Calculated properties

- Sb4Se2S in R-3m, rhombohedral: r²SCAN+D4, with independent particles k (film, λ = 248 nm) 2.68, film refractive index at 248 nm 1.08
- TiVO4 in Cmmm, orthorhombic: r²SCAN+U with the gap of HSE06, with independent particles k (film, λ = 248 nm) 1.45, film refractive index at 248 nm 2.85
- KSrBi2O6 in I-42m, tetragonal: r²SCAN, with independent particles k (film, λ = 248 nm) 0.89, film refractive index at 248 nm 1.99
- Ba3ZnO4 in R-3c, rhombohedral: r²SCAN with the gap of HSE06, with independent particles k (film, λ = 248 nm) 0.21, film refractive index at 248 nm 2.34
- PrBiSe2 in R-3m, rhombohedral: r²SCAN+rVV10, with independent particles k (film, λ = 248 nm) 1.30, film refractive index at 248 nm 1.97
- thiospinel MnCr2S4: r²SCAN with the gap of HSE06, with independent particles k (film, λ = 248 nm) 1.39, film refractive index at 248 nm 2.70
- Sr3MnTi2O9 in P-3m1, trigonal: r²SCAN+U with the gap of HSE06, with independent particles k (film, λ = 248 nm) 1.09, film refractive index at 248 nm 2.77
- Sc4Bi3Se in Cmmm, orthorhombic: r²SCAN, with independent particles k (film, λ = 248 nm) 2.03, film refractive index at 248 nm 1.99
- SrPd2Bi2 in P21/m, monoclinic: r²SCAN, with independent particles k (film, λ = 248 nm) 1.98, film refractive index at 248 nm 1.72
- Ta6C3N in R3, rhombohedral: r²SCAN, with independent particles k (film, λ = 248 nm) 2.16, film refractive index at 248 nm 2.36
- BiScTe2 in R-3m: r²SCAN+rVV10, with independent particles k (film, λ = 248 nm) 1.84, film refractive index at 248 nm 1.76
- La6IrO12 in R-3, rhombohedral: r²SCAN with the gap of HSE06, with independent particles k (film, λ = 248 nm) 0.12, film refractive index at 248 nm 2.26